Computed values

When SiMe3(OMe) adsorbed on TiN(111), with a full layer of O in the places of the next N (molecular adsorption, coverage 1.08 nm⁻²) is calculated with RPA@PBEsol//r2SCAN+rVV10 (remark: not checked against measurements; an idealized termination; a bond of the surface opens), the adsorption energy (negative if bound) is -0.69 eV. We ran DFT-r2SCAN on an O atom (bonded to 1 In and 3 Ga; 3.92 Å from the defect) at an O vacancy holding one H (charge +1; as H on metal; the missing O was bonded to 2 In and 1 Ga; nearest metals Ga at 1.9 Å, In at 2.0 Å, In at 2.1 Å, Ga at 3.4 Å and In at 3.6 Å) in a-InGaO (In:Ga = 2:1) (remark: not checked against measurements; a learned potential made the glass; without the cell's charged background, about 0.2 eV higher per unit of positive charge; with the core hole its sign may differ) and found that its initial-state O 1s binding-energy shift (relative to its element's mean in the defect-free film) is -0.11 eV and its initial-state O 1s binding-energy shift (relative to the same atom without the defect) is 0.03 eV. We ran DFT-r2SCAN on the 24 Zn atoms in amorphous InGaZnO4 (defect-free, quenched sample 4) (remark: not checked against measurements; a learned potential made the glass) and found that its mean initial-state Zn 1s binding-energy shift (of the 21 bonded to 4 O, relative to the mean of all) is -0.02 eV. When Br-doped 2H-MoSe<sub>2</sub> (P63/mmc) with 1.56% of Se sites substituted (5.0×10²⁰ cm⁻³) (bulk layered material, ordered neutral dopants, lattice constants fixed at pristine r2SCAN+rVV10 values, SOC neglected) is calculated with LAK on r2SCAN+rVV10 geometries (remark: not checked against measurements; the sampled k-points may miss some valleys), the Fermi level above the conduction band edge (undoped host with as many electrons in jellium) is 0.109 eV. When Ru(C6H6)(chd) adsorbed on Ru(10-15) (chd: 1,3-cyclohexadiene) is calculated with rev-vdW-DF2 (remark: this method missed its lab check; some starts fell apart, so it may be short-lived), the adsorption energy (negative if bound) is -4.08 eV and the formation energy (against Ru(s), CH4(g) and H2(g)) is 9.69 eV. We ran PBEsol on rescaled r2SCAN geometries on (111) cleavage through a layer of substitutional N on Si sites in cubic elemental silicon (space group Fd-3m) (N coverage 1.95 atoms nm⁻² or 1 per 4 primitive 1×1 cells, no net cell charge, cleavage through a 2.36 Å interlayer gap) (remark: not checked against measurements; may be of another magnetic state) and found that its change in the rigid work of separation per N atom (from the pure crystal's) is -0.46 eV, its peak traction (in rigid separation, estimated at r2SCAN's peak opening) is 22.9 GPa and its relative change in the peak traction (from the pure crystal's, estimated at r2SCAN's peak opening) is 7.1 %. When the gas-phase ligand exchange Mo(CH2CHCH2)Cp(CO)2 + AlCl3 → MoCpCl(CO)2 + Al(CH2CHCH2)Cl2 is calculated with PBE0-D3(BJ)//ωB97X-D3(BJ) (remark: not checked against measurements), the reaction enthalpy at 298 K is 156.6 kJ/mol. When the reaction Si2Cl6 → Si2Cl6* (between the inhibitors) at a full inhibitor layer of (dimethylamino)trimethylsilane (bound by SiMe3(NMe2) → SiC5H14N* + ½ H2; 2.0 per nm²) on bare W(110) (1.48 nm² cell, gas at 10 Pa) is calculated with transition-state theory on optB88-vdW//r2SCAN+rVV10 (remark: not checked against measurements; from a constrained structure, not a true saddle; the inhibitors move aside, over an unknown barrier; the top may be a constrained point on the way into the layer; with estimated vibrations), the log10 of the rate constant of the reaction from the adsorbed state in s⁻¹ (400 °C) is 1.1. We ran B2GP-PLYP-D3(BJ)//ωB97X-D3(BJ) on gaseous Bi(SH)2 (name: bis(sulfanyl)bismuth) (remark: not checked against measurements) and found that its vertical ionization energy is 7.56 eV, its adiabatic ionization energy is 7.23 eV, its vertical electron affinity is 1.60 eV, its adiabatic electron affinity is 1.96 eV and its anion vertical detachment energy is 2.07 eV. When a Ga atom (bonded to 5 O; to 4 O without the defect; 3.45 Å from the defect) at interstitial H (charge -1; as a hydroxyl; nearest metals Zn at 2.5 Å, Zn at 2.6 Å, In at 2.7 Å, In at 2.9 Å and Zn at 2.9 Å) in amorphous In-Ga-Zn oxide (In:Ga:Zn = 2:1:3) is calculated with HSE06 on r2SCAN geometries (remark: such values missed their lab check; a learned potential made the glass; it may ionize in a larger cell; metals trap two of the electrons, and in HSE06 such forms are almost never as stable as charge +1), the quadrupole coupling C_Q of ⁷¹Ga is -19.6 MHz. We ran LAK on r2SCAN geometries on a Ga atom (neighbours O at 1.86, 1.92 and 1.93 Å; nearest metal Zn at 2.87 Å; 1.84 Å from the defect) with the most spin in its sphere at an O vacancy holding one H (charge 0; as H on metal; the missing O was bonded to 2 Ga and 2 Zn; nearest metals Ga at 1.8 Å, Ga at 1.8 Å, Zn at 2.3 Å, Zn at 2.3 Å and Zn at 3.5 Å) in amorphous Ga-Zn oxide (Ga:Zn = 1:1) (remark: a learned potential made the glass; this form is never the stable one in HSE06) and found that its net s spin on the atom (in its PAW sphere) is 0.154 electrons, its net p spin on the atom (in its PAW sphere) is 0.099 electrons and its net d spin on the atom (in its PAW sphere) is 0.007 electrons. When Cl<sub>N</sub> in wurtzite aluminium nitride (space group P6<sub>3</sub>mc) (charge +1, spin 1/2, about Cs symmetry, nucleus: Al with 4 N at 1.86 to 1.90 Å, 4.91 Å from the atom with the most spin, mean of 2 alike) is calculated with DFT-HSE06 (remark: the isotropic part lacks core polarization), the isotropic ²⁷Al hyperfine coupling a is 35.4 MHz and the axial ²⁷Al hyperfine coupling b (A∥ = a + 2b) is 1.58 MHz. We ran r2SCAN on r2SCAN+rVV10 geometries on a surface Hf atom (bonded to 5 O, and to F of the adsorbate; 1.2 Å below the adsorbate-free surface's top heavy atom) beside reacted ClF3 (split into ClF (on O) and 2 × F (on Hf)) on bare, unpassivated (-111) surface of the monoclinic polymorph of HfO<sub>2</sub> (adsorption density 0.76 nm⁻²) (remark: other products may be lower) and found that its Bader charge of Hf (ground state) is 2.62 e and its Bader charge of Hf (with the core hole, counting its charge) is 2.77 e. When one N atom replacing one O atom in amorphous In-Zn oxide (In:Zn atomic ratio 2:1) (at the oxygen site bound to zinc at 1.94 and 2.03 Å and to indium at 2.19 and 2.20 Å prior to defect formation) is calculated with DFT-r2SCAN (remark: a learned potential made the glass; not checked against measurements, and a related check on crystals missed; a single hole may be bound too weakly; one site in one model; in a larger cell the conduction band may take its electrons), the transition level below conduction band (0/-1) is 0.20 eV and the transition level above valence band (0/-1) is 0.64 eV. We ran LAK on r2SCAN geometries on an O atom (bonded to 4 Zn; 3.09 Å from the defect) at an O vacancy (charge 0; the missing O was bonded to 2 In and 1 Zn; nearest metals Zn at 1.6 Å, In at 1.9 Å, In at 2.3 Å, Zn at 2.7 Å and Zn at 3.1 Å) in a-InZnO (In:Zn = 1:3) (remark: such values missed their lab check; a learned potential made the glass; it may ionize in a larger cell) and found that its quadrupole coupling C_Q of ¹⁷O is 1.56 MHz. We ran a collision-limit estimate on ωB97M(2)//PBE0-D3(BJ) on the gas-phase reaction AlH2(NH2) → AlH(NH2) + H (remark: not checked against measurements) and found that its log10 of an upper bound on the high-pressure rate constant in s⁻¹ (200 °C) is -22.9, its log10 of an upper bound on the high-pressure rate constant in s⁻¹ (300 °C) is -16.0 and its log10 of an upper bound on the high-pressure rate constant in s⁻¹ (400 °C) is -11.1. When Ir2ZnB2 (space group I4/mmm) (r²SCAN geometry) is calculated with r2SCAN + spin-orbit coupling + Boltzmann transport with a constant mean free path (remark: the same calculation in r2SCAN missed its lab check; so anisotropic that a polycrystal's value can lie far from the mean), the ordinary weak-field Hall coefficient at 295 K (negative if electron-like) (field along a) is 33.7 ×10⁻¹⁰ m³/C, the ordinary weak-field Hall coefficient at 295 K (negative if electron-like) (field along c) is -5.07 ×10⁻¹⁰ m³/C and the ordinary weak-field Hall coefficient at 295 K (negative if electron-like) (averaged over directions) is 20.8 ×10⁻¹⁰ m³/C. When bis(tert-butylimido)bis(dimethylamido)molybdenum adsorbed on a full inhibitor layer of butylphosphonic acid (bound by BuPO3H2 + OH* → PC4H10O3* + H2O; 3.4 per nm²) on amorphous SiO<sub>2</sub> film surface with an areal OH density of 4.1/nm² (1.45 nm² surface unit cell) is calculated with r2SCAN+rVV10 (remark: not checked against measurements; one patch of a glass that a learned potential made; the slab has a lower form), the molecular adsorption energy (negative if bound) is -0.94 eV. When the bond-breaking step that turns adsorbed CH<sub>3</sub>CH(C)CH<sub>3</sub> into adsorbed CH<sub>3</sub>C(C)CH<sub>3</sub> plus hydrogen adatom on Al/Ni-terminated NiAl(110) is calculated with harmonic transition-state theory on optB88-vdW//rev-vdW-DF2 (remark: the same calculation in rev-vdW-DF2 missed its lab check on barriers), the log10 of the forward rate constant in s⁻¹ (200 °C) is 5.5, the log10 of the forward rate constant in s⁻¹ (300 °C) is 6.9, the log10 of the forward rate constant in s⁻¹ (400 °C) is 7.9 and the log10 of the backward rate constant in s⁻¹ (300 °C, per site at unit coverages) is 5.9. We ran ωB97M-V//ωB97X-D3(BJ) on gaseous In(OH2) (name: aquaindium) and found that its In 5p share of the extra electron's orbital in the fragmented anion is 99 % and its root-mean-square radius of the extra electron's orbital in the fragmented anion is 2.6 Å. We ran detailed balance with unit sticking on r2SCAN+rVV10//rev-vdW-DF2 on Sc(MeCp)3 adsorbed on Al/Sc-terminated Al3Sc(111) (remark: the same calculation in rev-vdW-DF2 missed its lab check on binding energies) and found that its log10 of the desorption rate constant in s⁻¹ (200 °C) is 2.2, its log10 of the desorption rate constant in s⁻¹ (300 °C) is 5.1 and its log10 of the desorption rate constant in s⁻¹ (400 °C) is 7.1. When the gas-phase reaction [CaEt2]2 → 2 CaEt2 is calculated with ωB97M(2)//PBE0-D3(BJ) (remark: not checked against measurements), the dissociation enthalpy at 298 K is 250.4 kJ/mol. When the gas-phase dissociative electron attachment e⁻ + SiMe2(vinyl) → SiMe(vinyl)⁻ + CH3 is calculated with CCSD(T)//ωB97X-D3(BJ) (remark: not checked against measurements), the thermochemical threshold energy at 0 K is 1.86 eV. When gaseous SbHCl (name: chlorohydridoantimony) is calculated with ωB97X-D3(BJ), the zero-point energy is 0.188 eV.